DFT results

wurtzite BeS [P63mc], hole transport | r²SCAN + spin-orbit coupling | Seebeck coefficient at 300 K (doping 1e+19 per cm³) 329 μV/K | Seebeck coefficient at 300 K (doping 1e+20 per cm³) 163 μV/K | Seebeck coefficient at 300 K (doping 1e+21 per cm³) 54 μV/K
Cu2MoO4 [Fddd], conduction-band electrons | HSE06 + spin-orbit coupling | Seebeck coefficient at 300 K (doping 1e+18 per cm³) -696 μV/K | Seebeck coefficient at 300 K (doping 1e+19 per cm³) -498 μV/K | Seebeck coefficient at 300 K (doping 1e+20 per cm³) -301 μV/K | Seebeck coefficient at 300 K (doping 1e+21 per cm³) -121 μV/K
Y2Cl3 [C2/m], conduction-band electrons | HSE06 + spin-orbit coupling | Seebeck coefficient at 300 K (doping 1e+18 per cm³) -624 μV/K | Seebeck coefficient at 300 K (doping 1e+19 per cm³) -426 μV/K | Seebeck coefficient at 300 K (doping 1e+20 per cm³) -237 μV/K | Seebeck coefficient at 300 K (doping 1e+21 per cm³) -98 μV/K
B20 RhSi, hole transport | r²SCAN + spin-orbit coupling (remark: The undoped crystal's own electrons and holes change the coefficient by 10 μV/K or more up to 10²¹ per cm³ at 300 K, up to 10²¹ at 600 K and up to 10²¹ at 900 K, and the second set's often at heavier doping and lower temperature too. Those values hang on the overlap, and on giving electrons and holes the same relaxation time. HSE06 gives these bands no gap) | Seebeck coefficient at 300 K (doping 1e+18 per cm³) 15 μV/K | Seebeck coefficient at 300 K (doping 1e+19 per cm³) 16 μV/K | Seebeck coefficient at 300 K (doping 1e+20 per cm³) 18 μV/K | Seebeck coefficient at 300 K (doping 1e+21 per cm³) 34 μV/K
ZrSiO4 [I41/amd], hole transport | HSE06 + spin-orbit coupling | Seebeck coefficient at 300 K (doping 1e+18 per cm³) 637 μV/K | Seebeck coefficient at 300 K (doping 1e+19 per cm³) 440 μV/K | Seebeck coefficient at 300 K (doping 1e+20 per cm³) 246 μV/K | Seebeck coefficient at 300 K (doping 1e+21 per cm³) 101 μV/K
maleevite (BaSi2B2O8), hole transport | HSE06 + spin-orbit coupling (remark: The holes are so heavy that they may hop rather than move in bands, which the calculation assumes) | Seebeck coefficient at 300 K (doping 1e+18 per cm³) 761 μV/K | Seebeck coefficient at 300 K (doping 1e+19 per cm³) 563 μV/K | Seebeck coefficient at 300 K (doping 1e+20 per cm³) 364 μV/K | Seebeck coefficient at 300 K (doping 1e+21 per cm³) 162 μV/K
RhTaO4 [I41md], hole transport | HSE06 + spin-orbit coupling | Seebeck coefficient at 300 K (doping 1e+18 per cm³) 607 μV/K | Seebeck coefficient at 300 K (doping 1e+19 per cm³) 409 μV/K | Seebeck coefficient at 300 K (doping 1e+20 per cm³) 218 μV/K | Seebeck coefficient at 300 K (doping 1e+21 per cm³) 71 μV/K
In3AsTe3 [Cm], holes | r²SCAN + spin-orbit coupling (remark: The undoped crystal's own electrons and holes change the coefficient by 10 μV/K or more up to 10¹⁸ per cm³ at 300 K, up to 10¹⁹ at 600 K and up to 10²⁰ at 900 K, and the second set's often at heavier doping and lower temperature too. Those values, of which some even have their sign reversed, hang on the gap, and on giving electrons and holes the same relaxation time. r2SCAN usually makes a gap too narrow. HSE06 gives these bands a gap of 0.37 eV) | Seebeck coefficient at 300 K (doping 1e+18 per cm³) 128 μV/K | Seebeck coefficient at 300 K (doping 1e+19 per cm³) 260 μV/K | Seebeck coefficient at 300 K (doping 1e+20 per cm³) 124 μV/K | Seebeck coefficient at 300 K (doping 1e+21 per cm³) 24 μV/K
Pb2B2O5 [P1], conduction-band electrons | HSE06 + spin-orbit coupling | Seebeck coefficient at 300 K (doping 1e+18 per cm³) -540 μV/K | Seebeck coefficient at 300 K (doping 1e+19 per cm³) -343 μV/K | Seebeck coefficient at 300 K (doping 1e+20 per cm³) -161 μV/K | Seebeck coefficient at 300 K (doping 1e+21 per cm³) -44 μV/K
MgCdSe2 [R3m], electrons | r²SCAN + spin-orbit coupling | Seebeck coefficient at 300 K (doping 1e+18 per cm³) -261 μV/K | Seebeck coefficient at 300 K (doping 1e+19 per cm³) -98 μV/K | Seebeck coefficient at 300 K (doping 1e+20 per cm³) -26 μV/K
AuCl [I41/amd], hole transport | HSE06 + spin-orbit coupling | Seebeck coefficient at 300 K (doping 1e+18 per cm³) 425 μV/K | Seebeck coefficient at 300 K (doping 1e+19 per cm³) 235 μV/K | Seebeck coefficient at 300 K (doping 1e+20 per cm³) 90 μV/K | Seebeck coefficient at 300 K (doping 1e+21 per cm³) 35 μV/K
BaLaAgSe3 [Cmcm], conduction-band electrons | r²SCAN + spin-orbit coupling | Seebeck coefficient at 300 K (doping 1e+18 per cm³) -469 μV/K | Seebeck coefficient at 300 K (doping 1e+19 per cm³) -274 μV/K | Seebeck coefficient at 300 K (doping 1e+20 per cm³) -107 μV/K | Seebeck coefficient at 300 K (doping 1e+21 per cm³) -27 μV/K
Cu2Nb8O21 [C2/m], conduction-band electrons | HSE06 + spin-orbit coupling | Seebeck coefficient at 300 K (doping 1e+18 per cm³) -658 μV/K | Seebeck coefficient at 300 K (doping 1e+19 per cm³) -460 μV/K | Seebeck coefficient at 300 K (doping 1e+20 per cm³) -263 μV/K | Seebeck coefficient at 300 K (doping 1e+21 per cm³) -76 μV/K
PtSnTe [Pca21], electrons | HSE06 + spin-orbit coupling | Seebeck coefficient at 300 K (doping 1e+18 per cm³) -214 μV/K | Seebeck coefficient at 300 K (doping 1e+19 per cm³) -220 μV/K | Seebeck coefficient at 300 K (doping 1e+20 per cm³) -70 μV/K | Seebeck coefficient at 300 K (doping 1e+21 per cm³) -31 μV/K
ordered SnSe0.2S0.8 [C2/m], hole transport | r²SCAN + spin-orbit coupling (remark: The undoped crystal's own electrons and holes change the coefficient by 10 μV/K or more up to 10¹⁹ per cm³ at 300 K, up to 10²⁰ at 600 K and up to 10²⁰ at 900 K, and the second set's often at heavier doping and lower temperature too. Those values, of which some even have their sign reversed, hang on the gap, and on giving electrons and holes the same relaxation time. r2SCAN usually makes a gap too narrow. HSE06 gives these bands a gap of 0.13 eV) | Seebeck coefficient at 300 K (doping 1e+18 per cm³) 77 μV/K | Seebeck coefficient at 300 K (doping 1e+19 per cm³) 246 μV/K | Seebeck coefficient at 300 K (doping 1e+20 per cm³) 87 μV/K | Seebeck coefficient at 300 K (doping 1e+21 per cm³) 36 μV/K
NdCuOTe [P4/nmm], conduction-band electrons | r²SCAN + spin-orbit coupling | Seebeck coefficient at 300 K (doping 1e+18 per cm³) -627 μV/K | Seebeck coefficient at 300 K (doping 1e+19 per cm³) -429 μV/K | Seebeck coefficient at 300 K (doping 1e+20 per cm³) -233 μV/K | Seebeck coefficient at 300 K (doping 1e+21 per cm³) -77 μV/K
Sc2O3 [R-3c], conduction-band electrons | HSE06 + spin-orbit coupling | Seebeck coefficient at 300 K (doping 1e+18 per cm³) -747 μV/K | Seebeck coefficient at 300 K (doping 1e+19 per cm³) -549 μV/K | Seebeck coefficient at 300 K (doping 1e+20 per cm³) -352 μV/K | Seebeck coefficient at 300 K (doping 1e+21 per cm³) -169 μV/K
BeCdGe2As4 [I-4], hole transport | HSE06 + spin-orbit coupling | Seebeck coefficient at 300 K (doping 1e+18 per cm³) 365 μV/K | Seebeck coefficient at 300 K (doping 1e+19 per cm³) 206 μV/K | Seebeck coefficient at 300 K (doping 1e+20 per cm³) 101 μV/K | Seebeck coefficient at 300 K (doping 1e+21 per cm³) 40 μV/K
Ba2TiOF6 [Cc], conduction-band electrons | r²SCAN + spin-orbit coupling (remark: The electrons are so heavy that they may hop rather than move in bands, which the calculation assumes) | Seebeck coefficient at 300 K (doping 1e+18 per cm³) -838 μV/K | Seebeck coefficient at 300 K (doping 1e+19 per cm³) -640 μV/K | Seebeck coefficient at 300 K (doping 1e+20 per cm³) -442 μV/K | Seebeck coefficient at 300 K (doping 1e+21 per cm³) -249 μV/K
TlInS2-III [P63/mmc], conduction-band electrons | HSE06 + spin-orbit coupling | Seebeck coefficient at 300 K (doping 1e+18 per cm³) -409 μV/K | Seebeck coefficient at 300 K (doping 1e+19 per cm³) -218 μV/K | Seebeck coefficient at 300 K (doping 1e+20 per cm³) -71 μV/K
CH4LiO3P [P21/c], electrons | r²SCAN + spin-orbit coupling | Seebeck coefficient at 300 K (doping 1e+18 per cm³) -431 μV/K | Seebeck coefficient at 300 K (doping 1e+19 per cm³) -238 μV/K | Seebeck coefficient at 300 K (doping 1e+20 per cm³) -82 μV/K
TiFeRhAl [F-43m], conduction-band electrons | HSE06 + spin-orbit coupling | Seebeck coefficient at 300 K (doping 1e+18 per cm³) -707 μV/K | Seebeck coefficient at 300 K (doping 1e+19 per cm³) -509 μV/K | Seebeck coefficient at 300 K (doping 1e+20 per cm³) -312 μV/K | Seebeck coefficient at 300 K (doping 1e+21 per cm³) -123 μV/K
KLiYF5 [P21/c], conduction-band electrons | HSE06 + spin-orbit coupling | Seebeck coefficient at 300 K (doping 1e+18 per cm³) -434 μV/K | Seebeck coefficient at 300 K (doping 1e+19 per cm³) -241 μV/K | Seebeck coefficient at 300 K (doping 1e+20 per cm³) -84 μV/K
Pb2WO5 [C2/m], hole transport | HSE06 + spin-orbit coupling | Seebeck coefficient at 300 K (doping 1e+18 per cm³) 633 μV/K | Seebeck coefficient at 300 K (doping 1e+19 per cm³) 435 μV/K | Seebeck coefficient at 300 K (doping 1e+20 per cm³) 237 μV/K | Seebeck coefficient at 300 K (doping 1e+21 per cm³) 57 μV/K